Computed values

| compound | symmetry | system | method | remark | result |
|---|---|---|---|---|---|
| TiPd9Te2 | P4/mmm | - | r²SCAN+rVV10+SOC | - | density of states within about 0.4 eV of the Fermi level 0.699 states/eV per atom |
| La3Ag2Al7 | R-3m | Pb substitutional on Ag, site fraction 1/8 | r²SCAN+rVV10 | - | density of states within about 0.4 eV of the Fermi level 0.359 states/eV per atom |
| BaGd2O4 | Fd-3m | neutral native Ba interstitial, cell size N_atoms = 28 | PBEsol+U | doubtful | net spin moment of the cell 56.66 μB; largest spin moment on one atom 6.879 μB |
| Ta3Mo5 | Im-3m | - | HSE12+SOC | - | theoretical band gap 0.00 eV |
| Pd2Ni(1 0 0) surface | I4/mmm | thickness t = 6.8 Å | DFT (PBEsol) | - | work function 4.68 eV |
| RuNiSi | - | thin film exposing the (001) face, ~10 Å thick, indexed on the ordered crystal's axes | hybrid DFT (HSE06) | - | theoretical band gap 0.00 eV |
| WC-type TaN(11-20) surface | - | thickness t = 8.8 Å | DFT (r2SCAN) | - | surface energy 3.46 J/m² |
| ZnN6 | P1 | Ni substitutional on Zn, site fraction 1/4 | DFT (r2SCAN) | - | net spin moment of the cell 2 μB; largest spin moment on one atom 1.574 μB |